DFT results

Within r²SCAN, monoclinic Pb2CdTeO6 in P2_1/c is found to have an atomic volume of 14.2 A^3/atom.